compound & case & theory & remark & result \\
\hline
thermal ALD of Mo on Mo(110) from MoOF4, then Si2H6 & doses: 10 Pa for 2 s then 100 Pa for 10 s, with 5 s purges & a mean-field microkinetic model on RPBE//rev-vdW-DF2 (worse than guessing on published processes) & this model missed its lab check; some by-products' volatility is assumed; self-limited growth & net Mo growth per cycle (100 °C) 0.30 atoms/nm²; net Mo growth per cycle (200 °C) 6.3 atoms/nm²; net Mo growth per cycle (300 °C) 8.6 atoms/nm²; net Mo growth per cycle (400 °C) 5.5 atoms/nm² \\
thermal ALD of MoSi$_{2}$ on Si-terminated tetragonal MoSi$_{2}$(112) using MoCl$_{4}$ and then SiH$_{4}$ & doses: 10 Pa for 2 s then 100 Pa for 10 s, with 5 s purges & a mean-field microkinetic model on rev-vdW-DF2 (worse than guessing on published processes) & this model missed its lab check; some by-products' volatility is assumed; saturation is unsure, as dense layers rebuild the surface; no growth of MoSi2; that may be false, as this functional puts deposition too far uphill & net Mo growth per cycle (100 °C) 0.00 atoms/nm²; net Si growth per cycle (100 °C) 0.00 atoms/nm² \\